Computed values

Calculations on YNi4B [P6/mmm, no. 191] ((0001) single crystal, in-plane transport perpendicular to [11-20], fully diffuse surface scattering (p = 0)) with r²SCAN + a Boltzmann size-effect model (remark: not checked against measurements; its bulk resistivity comes from a calculation that missed its lab check) yield a square-wire resistivity at 295 K (5 nm wide) of 78.4 μΩ cm, a square-wire resistivity at 295 K (10 nm wide) of 52.9 μΩ cm and a square-wire resistivity at 295 K (20 nm wide) of 40.1 μΩ cm.
With PBE0-D3(BJ)//ωB97X-D3(BJ), we obtain for the gas-phase oxidative addition RhCp(CO) + H2 → RhH2Cp(CO) (remark: the same calculation in ωB97M-V missed its lab check on transition metals' reaction enthalpies) a reaction enthalpy at 298 K of -158.7 kJ/mol.
With optB88-vdW//rev-vdW-DF2, we obtain for RuH2(PF3)4 adsorbed on Al-terminated RuAl(100) (remark: the same calculation in rev-vdW-DF2 missed its lab check on binding energies; some starts fell apart, so it may be short-lived) a harmonic free energy of adsorption at 10 Pa (200 °C) of 0.56 eV, a harmonic free energy of adsorption at 10 Pa (300 °C) of 0.84 eV and a harmonic free energy of adsorption at 10 Pa (400 °C) of 1.12 eV.
Calculations on an O atom (bonded to 1 In and 3 Zn; 2.79 Å from the defect) at an O vacancy holding one H (charge -1; as H on metal; the missing O was bonded to 1 Ga and 3 Zn; nearest metals Zn at 1.8 Å, Zn at 1.9 Å, Zn at 2.0 Å, Ga at 3.0 Å and In at 3.3 Å) in InGaZnO4 (amorphous) with DFT-r2SCAN (remark: such values missed their lab check; a learned potential made the glass; it may ionize in a larger cell; metals trap two of the electrons, and in HSE06 such forms are almost never as stable as charge +1; the sign means little, as η is near 1) yield a quadrupole coupling C_Q of ¹⁷O of -1.62 MHz and a field-gradient asymmetry η of 0.99.